Crystal  System  Method  Remark  Result
the gas-phase dissociative electron attachment e⁻ + AsMe2(NiPr2) → AsMe2⁻ + NiPr2  -  PBE0-D3(BJ)//ωB97X-D3(BJ)  not checked against measurements  thermochemical threshold at 0 K 1.67 eV
initially bare GaN(10-10), after adsorbing 8.1 F per nm²  reaction F(g) → F(surface), 0.99 nm² cell  r²SCAN+rVV10  not checked against measurements; a rebuilt layer, which a real surface needn't reach  mean reaction energy between zero coverage and this coverage -4.45 eV